formula; functional; remark; dissociation energy D_0 [eV]
gas-phase reaction GeH₂(CF₃)⁻ → GeH(CF₃) + H⁻; ωB97M-V//ωB97X-D3(BJ); not checked against measurements; 3.93
gas-phase reaction MoOF⁻ → MoF + O⁻; ωB97M-V//ωB97X-D3(BJ); "not checked against measurements; unsure, as CCSD(T) disagrees"; 6.23
gas-phase dissociation Mo(NtBu)Br2⁻ → MoBr2 + NtBu⁻; ωB97M-V//ωB97X-D3(BJ); "not checked against measurements; a ground state's spin is unsure"; 6.21
gas-phase fragmentation of AlCl₂(NH₃)⁺ to Cl⁺ and neutral AlCl(NH₃); ωB97M-V//ωB97X-D3(BJ); not checked against measurements; 10.53